brookite TiO2 alloyed with Hf on the Ti sublattice (2 Hf per 8 formula units), single quasi-random supercell, zero stress; LDA (remark: the same calculation in r2SCAN+rVV10 missed its lab check; these methods wrongly put other TiO2 phases below rutile; the brookite cell's phonons weren't tested); total energy referenced to the rutile polymorph: -38.9 meV per formula unit